BiTeI in P3m1
functional: r2SCAN and r2SCAN+rVV10
static permittivity: 25.7

Ca₂GeSiN₄ in I4̄
functional: DFT (r2SCAN)
static permittivity: 14.6

AgCd₂AlS₄ in I4̄2m
functional: DFT (r2SCAN)
static permittivity: 8.5

BaNd2PdO5 in P4/mbm
functional: DFT (r2SCAN)
static permittivity: 23.7

Ca2BeSi2O7 in P-421m
functional: DFT (r2SCAN)
static permittivity: 8.3

C₂H₃InO₅ in I4̄2d
functional: r2SCAN and r2SCAN+rVV10
static permittivity: 5.7

Ti₂Ni₂InBi in I4̄2d
functional: DFT (r2SCAN)
static permittivity: 31.3

Ca₃InP₃ in Pnma
functional: DFT (r2SCAN)
static permittivity: 17.9

phoenicochroite (Pb₂CrO₅)
functional: DFT (r2SCAN)
static permittivity: 25.1

SbO(PO₄) in C2/c
functional: DFT (r2SCAN)
static permittivity: 7.1

Sn₂Nb₂O₇ in C2/m
functional: DFT (r2SCAN)
static permittivity: 46.7

SrZn₂AsN in Cmcm
functional: DFT (r2SCAN)
static permittivity: 52.3

Rb₂HfF₆ in P3̄m1
functional: DFT (r2SCAN)
static permittivity: 7.5

Sc2GeO5 in C2/c
functional: DFT (r2SCAN)
static permittivity: 11.3

Ba₂Ta₆O₁₅(SeO₃)₂ in C2/m
functional: DFT (r2SCAN)
static permittivity: 26.8

NiAu2F8 in P21/c
functional: r2SCAN+U and HSE06
static permittivity: 4.1

Sc₂TiVO₆ in R3
functional: r2SCAN+U and HSE06
static permittivity: 19.5

YFeO₃ in P6₃/mmc
functional: r2SCAN+U and HSE06
static permittivity: 20.5

Ca₂YBiO₆ in R3
functional: DFT (r2SCAN)
static permittivity: 13.6

SmZrF₇ in P2₁
functional: DFT (r2SCAN)
static permittivity: 7.4

BaSr₂CaTe₄ in P2/m
functional: r2SCAN and r2SCAN+rVV10
static permittivity: 11.4

Ba₂Zn₂As₂O in C2/m
functional: DFT (r2SCAN)
static permittivity: 22.6

SnO₂ in Pbcn
functional: DFT (r2SCAN)
static permittivity: 11.3
measured: SnO2 (P42/mnm): static permittivity = 9 (ceramic)

Zn₂GeSiP₄ in I4̄
functional: DFT (r2SCAN)
static permittivity: 11.7